DFT results

The (010) face of V4Ni2P3 (#38) (20.9 Å film) was studied in HISS, where its density of states within about 0.2 eV of the Fermi level equals 0.317 states/eV per atom.

A film with its surfaces parallel to the (101) planes of CaCu4Zn2 (about 8 Å thick (on the ordered crystal's own axes)) was studied in PBEsol, where its density of states within about 0.2 eV of the Fermi level equals 0.431 states/eV per atom.

The (10-11) face of YFe6Si6 (#191) (11.1 Å film) was studied in r2SCAN+rVV10, where its density of states within about 0.2 eV of the Fermi level equals 0.477 states/eV per atom, its spin polarisation near the Fermi level equals -19.79 % and its largest spin moment on one atom equals 2.638 μB.

Within PBEsol, the (010) face of PtSn4-type IrSn4 (17.2 Å film) (remark: doubtful) is found to have a density of states within about 0.2 eV of the Fermi level of 0.447 states/eV per atom.

The (110) face of Au2AgAl (#123) (8.7 Å film) was studied in LDA (VWN) (remark: doubtful), where its density of states within about 0.2 eV of the Fermi level equals 0.338 states/eV per atom.

Within optB88-vdW, the (110) face of full-Heusler ScPd2Sn (11.5 Å film) is found to have a density of states within about 0.2 eV of the Fermi level of 0.488 states/eV per atom.

Within r²SCAN, the (100) surface of Fe3Pt (I4/mmm) (9.1 Å film) is found to have a density of states within about 0.2 eV of the Fermi level of 0.808 states/eV per atom, a spin polarisation near the Fermi level of -58.67 % and a largest spin moment on one atom of 3.321 μB.

Within HSE06, a film with its surfaces parallel to the (0001) planes of Rh2Co (about 13 Å thick ({111} on the underlying cubic axes)) is found to have a density of states within about 0.2 eV of the Fermi level of 0.587 states/eV per atom, a spin polarisation near the Fermi level of -32.21 % and a largest spin moment on one atom of 2.141 μB.

The (110) surface of Ag8Ga (I4/mmm) (12.1 Å film) was studied in SG4, where its density of states within about 0.2 eV of the Fermi level equals 0.298 states/eV per atom.

A 2D form of Ta7Se12 (#12) (2 layers) was studied in r²SCAN, where its density of states within about 0.2 eV of the Fermi level equals 0.445 states/eV per atom.

Within v2-sregTM, the (110) face of Ba2IrO6 (#225) (11.4 Å film) is found to have a density of states within about 0.2 eV of the Fermi level of 0.752 states/eV per atom.

Within HSE06, the (10-10) face of manganese monogermanide (#191) (15.9 Å film) is found to have a density of states within about 0.2 eV of the Fermi level of 0.391 states/eV per atom, a spin polarisation near the Fermi level of -11.79 % and a largest spin moment on one atom of 3.590 μB.